rev-vdW-DF2 gives a neutral vacant S site (site 3 of 3) in trigonal NbWS₃Se [P3m1, No. 156] (24-atom cell, μi = μi(pure element)) a defect formation energy of 3.74 eV.
DFT-LDA gives a neutral lattice vacancy (site 1 of 2) in dhcp Al (36-atom cell, μi = μi(pure element)) (remark: doubtful) a defect formation energy of 0.71 eV.